First-principles data

compound	symmetry	case	functional	result	experimental value
monoclinic HgSeSnTe	Pm	under -1.6% of biaxial strain in the (100) plane ({100} on the underlying tetragonal axes)	rVV10	density of states within about 0.4 eV of the Fermi level 0.374 states/eV per atom	-
orthorhombic OPb	-	2D sheet, 3 layers	HSEsol	computed band gap 3.05 eV	bulk OPb (massicot (β), Pbcm): band gap 2.8 eV (approximate value)
monoclinic AsIn6P4Sb	Pm	-	PET-OMat-S (machine-learned potential)	volume 28.5 Å³ per atom	-
cubic Cs2F6Pd	Fm-3m	gold-on-palladium substitution (Au_Pd), 1 in 4	DFT-r2SCAN	net spin moment of the cell 1 μB; largest spin moment on one atom 0.429 μB	-